formula; case; functional; remark; ¹⁷O NMR quadrupolar coupling parameter C_Q [MHz]
amorphous 2:1:1 indium-gallium-zinc oxide; O atom (bonded to 4 In at 2.14 to 2.42 Å), quenched, defect-free, sample ID 6; HSE06 on r2SCAN geometries; "such values missed their lab check; a learned potential made the glass"; -3.31
amorphous 2:2:1 indium-gallium-zinc oxide; O atom (bonded to 2 In, 1 Ga and 1 Zn at 1.88 to 2.36 Å), quenched, defect-free, sample ID 2; HSE06 on r2SCAN geometries; "such values missed their lab check; a learned potential made the glass"; -2.65